Simulation summary

molybdic oxide (P6_3, hexagonal)
functional: r²SCAN shifted to the HSE06 gap
direct-transition absorption onset at α = 1 × 10⁴ cm⁻¹: 3.88 eV
calculated energy difference ΔE (absorption onset minus band gap): 0.31 eV
direct-transition absorption onset at α = 10 × 10⁴ cm⁻¹: 3.94 eV
direct optical absorption coefficient α at λ = 589 nm: 0.00 per μm
limiting efficiency of a 0.5-micrometre-thick solar cell based on the direct absorption spectrum: 0.1 %

C7H6BrN3O (P-1, triclinic)
functional: r²SCAN+rVV10 shifted to the HSE06 gap
direct-transition absorption onset at α = 1 × 10⁴ cm⁻¹: 3.91 eV
calculated energy difference ΔE (absorption onset minus band gap): 0.06 eV
direct-transition absorption onset at α = 10 × 10⁴ cm⁻¹: 4.01 eV
direct optical absorption coefficient α at λ = 589 nm: 0.00 per μm
limiting efficiency of a 0.5-micrometre-thick solar cell based on the direct absorption spectrum: 0.1 %

C13H17ClN2O (P-1, triclinic)
functional: r²SCAN+rVV10 shifted to the HSE06 gap
direct-transition absorption onset at α = 1 × 10⁴ cm⁻¹: 4.87 eV
calculated energy difference ΔE (absorption onset minus band gap): 0.01 eV
direct-transition absorption onset at α = 10 × 10⁴ cm⁻¹: 4.96 eV
direct optical absorption coefficient α at λ = 589 nm: 0.00 per μm
limiting efficiency of a 0.5-micrometre-thick solar cell based on the direct absorption spectrum: 0.0 %

LaI2Br (Cmcm)
functional: r²SCAN+rVV10 shifted to the HSE06 gap
direct-transition absorption onset at α = 1 × 10⁴ cm⁻¹: 3.70 eV
calculated energy difference ΔE (absorption onset minus band gap): 0.51 eV
direct-transition absorption onset at α = 10 × 10⁴ cm⁻¹: 3.84 eV
direct optical absorption coefficient α at λ = 589 nm: 0.00 per μm
limiting efficiency of a 0.5-micrometre-thick solar cell based on the direct absorption spectrum: 0.6 %

C24H22FeN4O2 (P-1, triclinic)
functional: r²SCAN+rVV10 shifted to the HSE06 gap
direct-transition absorption onset at α = 1 × 10⁴ cm⁻¹: 4.69 eV
calculated energy difference ΔE (absorption onset minus band gap): 0.30 eV
direct-transition absorption onset at α = 10 × 10⁴ cm⁻¹: 5.46 eV
direct optical absorption coefficient α at λ = 589 nm: 0.00 per μm
limiting efficiency of a 0.5-micrometre-thick solar cell based on the direct absorption spectrum: 0.0 %

C16H26Cu2N4O12 (P-1, triclinic)
functional: r²SCAN+rVV10 shifted to the HSE06 gap
direct-transition absorption onset at α = 1 × 10⁴ cm⁻¹: 4.18 eV
calculated energy difference ΔE (absorption onset minus band gap): 0.60 eV
direct-transition absorption onset at α = 10 × 10⁴ cm⁻¹: 4.84 eV
direct optical absorption coefficient α at λ = 589 nm: 0.00 per μm
limiting efficiency of a 0.5-micrometre-thick solar cell based on the direct absorption spectrum: 0.0 %

MoBi14O24 (P1, triclinic)
functional: r²SCAN shifted to the HSE06 gap + spin-orbit coupling
direct-transition absorption onset at α = 1 × 10⁴ cm⁻¹: 3.61 eV
calculated energy difference ΔE (absorption onset minus band gap): 0.13 eV
direct-transition absorption onset at α = 10 × 10⁴ cm⁻¹: 3.89 eV
direct optical absorption coefficient α at λ = 589 nm: 0.00 per μm
limiting efficiency of a 0.5-micrometre-thick solar cell based on the direct absorption spectrum: 0.9 %

BaSr3Ca2Mo2O12 (R3m)
functional: r²SCAN shifted to the HSE06 gap
direct-transition absorption onset at α = 1 × 10⁴ cm⁻¹: 3.70 eV
calculated energy difference ΔE (absorption onset minus band gap): 0.27 eV
direct-transition absorption onset at α = 10 × 10⁴ cm⁻¹: 4.06 eV
direct optical absorption coefficient α at λ = 589 nm: 0.00 per μm
limiting efficiency of a 0.5-micrometre-thick solar cell based on the direct absorption spectrum: 0.6 %